Calculated properties

Compound & Case & Method & Remark & Electron–dopant coupling strength (RMS matrix element × cell volume, Δk = 0.62 Å⁻¹, 1.07 eV from the CB edge) [eV Å³] \\
\hline
rutile GeO2:Ta (P42/mnm) with Ta_Ge on 2.08% of Ge sites, 7.5×10²⁰ cm⁻³ & periodic array of neutral dopants, at the undoped r2SCAN lattice, no spin-orbit coupling & LAK on r2SCAN geometries & not checked against measurements; dopant states pin the Fermi level, so the carrier count is an estimate & 21 \\